First-principles data

PBE+D2 run on paraelectric LiNbO3 [R-3c] finished: hole effective mass m_h* harmonically averaged over directions = 1.838 mₑ
vdW-DF-C09 run on ScAgBr4 [P2/m] finished: hole effective mass m_h* harmonically averaged over directions = 0.945 mₑ
RPBE run on hexagonal InGaO3, keeping the LuGaO3 lattice finished: hole effective mass m_h* harmonically averaged over directions = 1.485 mₑ
PBE+D3(BJ) run on orthorhombic CdZnSiO4 [Imma] (remark: doubtful) finished: hole effective mass m_h* harmonically averaged over directions = 1.515 mₑ